DFT results

HSE06 gives CuSeO3 in Pbca a calculated minimum direct band gap of 3.48 eV.
HSE06 gives CuIrF6 in C2/c a calculated minimum direct band gap of 2.06 eV.
HSE06 predicts that SrB5O7F3 in Cmc21 has a calculated minimum direct band gap of 8.62 eV and a calculated energy gap including spin-orbit interaction of 8.62 eV.
HSE06 predicts that Fr3NaMn2Cl8 in P-3m1 has a calculated minimum direct band gap of 5.29 eV and a calculated energy gap including spin-orbit interaction of 5.26 eV.
HSE06 gives Li5Ni5Sn2O12 in C2 a calculated minimum direct band gap of 1.99 eV and a calculated energy gap including spin-orbit interaction of 1.96 eV.
HSE06 predicts that EuAtBr in Pnma has a calculated minimum direct band gap of 3.12 eV.
HSE06 predicts that K2W(O2)4 in R-3c has a calculated minimum direct band gap of 4.30 eV, a calculated energy gap including spin-orbit interaction of 4.28 eV and a calculated direct gap E_g,dir with spin-orbit coupling included of 4.29 eV.
HSE06 predicts that Cs2CrBr2Cl2 in Cmce has a calculated minimum direct band gap of 3.22 eV.
HSE06 gives magnesium sulfide in P63mc a calculated minimum direct band gap of 4.53 eV and a calculated energy gap including spin-orbit interaction of 4.51 eV.
HSE06 gives AgPd2S3 in P-3m1 a calculated minimum direct band gap of 0.78 eV, a calculated energy gap including spin-orbit interaction of 0.53 eV and a calculated direct gap E_g,dir with spin-orbit coupling included of 0.78 eV.
HSE06 gives La(SH)S in P21/m a calculated minimum direct band gap of 3.42 eV and a calculated energy gap including spin-orbit interaction of 3.40 eV.
HSE06 gives FeMo3S4 in P-1 a calculated minimum direct band gap of 1.30 eV.
HSE06 predicts that SrBi2ScO6 in R3 has a calculated minimum direct band gap of 0.82 eV.
HSE06 predicts that Rb2PuSe3 in C2/m has a calculated minimum direct band gap of 1.33 eV.
HSE06 gives TlMnGe2Br8 in P-1 a calculated minimum direct band gap of 0.91 eV and a calculated energy gap including spin-orbit interaction of 0.80 eV.
r2SCAN+rVV10 predicts that KAsSe2 in Cc has a calculated minimum direct band gap of 1.87 eV.